First-principles data

r2SCAN run on monoclinic O₂Zr (P2₁/c), Zr-site Be, charge -2, C1 symmetry, local vibrational mode: the highest of 2 (remark: its lab check passed, but had no case like this) finished: harmonic frequency ω = 1003 1/cm, harmonic LVM frequency with one ¹⁶O located 1.53 Å from the defect Be replaced by ¹⁸O = 994 1/cm
PBEsol run on θ-CuAl₂ with Ge substituted on Al sites at the (101)[010] symmetric tilt grain boundary, A = 0.92 nm² per solute (remark: not checked against measurements; a lower structure of the clean boundary exists) finished: solute segregation energy to the energetically preferred site from a substitutional site in bulk CuAl₂ (negative if bound) = -0.01 eV
DD-RSH-CAM run on alpha-Ga₂O₃ (R3̄c), interstitial Pt (remark: a lower state may be missing; a charge may not be stable; the carriers may be the host's own; the guest may have taken a host atom's site; this method missed its lab check) finished: most positive stable charge = 5 e
optB88-vdW//rev-vdW-DF2 run on reaction Ru(acac)2(CO)₂* → Ru(CH₃C(O)CHC(CH₂)O)(acac)(CO)₂* + H* on Ru(101̄5) precovered with 5.9 NH per nm², 1.69 nm² cell, acac: acetylacetonate (remark: the same calculation in rev-vdW-DF2 missed its lab check on clean surfaces' barriers; the search may have missed a lower arrangement of the layer) finished: activation barrier relative to the adsorbed reactant = 0.87 eV, E_TS − E(gas-phase reactant) = -1.50 eV